Computed values

crystal & symmetry & system & method & remark & Ge 2p binding energy shift relative to defect-free bulk in the initial-state approximation (single atom 4.2 Å from the defect centre) [eV] & Ge 2p binding energy shift relative to defect-free bulk in the initial-state approximation (single atom 4.4 Å from the defect centre) [eV] \\
\hline
rutile GeO2 & P42/mnm & Sb on Ge's site next to Si on Ge's site, charge +1 & DFT-r2SCAN & such values missed their lab check & 0.24 & 0.38 \\